DFT-PBE run on D019 NbCo3 (10-10), 9.0 Å film finished: ⟨dNN⟩ = 2.440 angstrom, vertical distance between the film's topmost and bottommost nuclei = 7.215 angstrom, minimum distance between any two atoms = 2.388 angstrom
DFT-PBE run on orthorhombic WMoGeSi3 (010) (space group Amm2, no. 38), 9.2 Å film finished: ⟨dNN⟩ = 2.546 angstrom, vertical distance between the film's topmost and bottommost nuclei = 7.429 angstrom, minimum distance between any two atoms = 2.510 angstrom
DFT-PBEsol run on α-Co (0001) (space group P63/mmc, no. 194), 4.0 Å film finished: ⟨dNN⟩ = 2.361 angstrom, vertical distance between the film's topmost and bottommost nuclei = 1.886 angstrom, minimum distance between any two atoms = 2.361 angstrom
r2SCAN+D3(BJ) run on orthorhombic ZrTe5 (space group Cmcm, no. 63), 2D sheet, 3 layers finished: ⟨dNN⟩ = 2.887 angstrom, thickness d from the bottommost to the topmost atom = 20.20 angstrom, mean layer spacing = 7.392 angstrom
DFT-r2SCAN run on tetragonal RuAl2 (100) (space group I4/mmm, no. 139), 15.6 Å film finished: ⟨dNN⟩ = 2.564 angstrom, vertical distance between the film's topmost and bottommost nuclei = 14.04 angstrom, minimum distance between any two atoms = 2.471 angstrom
DFT-PBEsol run on rhombohedral TiHfCN (11-20) (space group R3m, no. 160), 7.8 Å film finished: ⟨dNN⟩ = 2.087 angstrom, vertical distance between the film's topmost and bottommost nuclei = 6.269 angstrom, minimum distance between any two atoms = 1.993 angstrom
DFT-PBEsol run on β-Sn3N4 (0001), 3.4 Å film finished: ⟨dNN⟩ = 2.016 angstrom, vertical distance between the film's topmost and bottommost nuclei = 3.026 angstrom, minimum distance between any two atoms = 2.002 angstrom
DFT-PBEsol run on rhombohedral LiAgCl2 (11-20) (space group R-3m, no. 166), 5.6 Å film finished: ⟨dNN⟩ = 2.431 angstrom, vertical distance between the film's topmost and bottommost nuclei = 3.759 angstrom, minimum distance between any two atoms = 2.314 angstrom
DFT-PBE run on rhombohedral Li2CdZnP2 (11-20) (space group R3m, no. 160), 8.4 Å film finished: ⟨dNN⟩ = 2.479 angstrom, vertical distance between the film's topmost and bottommost nuclei = 6.684 angstrom, minimum distance between any two atoms = 2.380 angstrom
DFT-r2SCAN run on rhombohedral NaYbS2 (11-20) (space group R-3m, no. 166), 5.8 Å film finished: ⟨dNN⟩ = 2.639 angstrom, vertical distance between the film's topmost and bottommost nuclei = 3.953 angstrom, minimum distance between any two atoms = 2.544 angstrom
r2SCAN+D3(BJ) run on monoclinic TiSnS2Se2 (space group Cm, no. 8), 2D sheet, 2 layers finished: ⟨dNN⟩ = 2.511 angstrom, thickness d from the bottommost to the topmost atom = 9.040 angstrom, mean layer spacing = 6.053 angstrom
DFT-PBE run on orthorhombic Ga2Al3P2As3 (100) (space group Imm2, no. 44), 6.0 Å film finished: ⟨dNN⟩ = 2.400 angstrom, vertical distance between the film's topmost and bottommost nuclei = 4.556 angstrom, minimum distance between any two atoms = 2.341 angstrom